Calculations on a Bi-for-Hf substitution in monoclinic HfO2 in P2_1/c, No. 14 (spin magnetic moments of 0 and 1 μB in charge states +1 and 0, respectively) with HISS + one-dimensional multiphonon theory with HSE06 coupling (remark: one charge is never the lowest (negative U); the host also self-traps holes; other routes probably dominate; depends on where the coupling is taken; such values missed their lab check badly, and real capture can be far faster) yield a direct multiphonon-emission cross section for valence-band hole capture at 300 K, q = 0 of 1e-21 cm².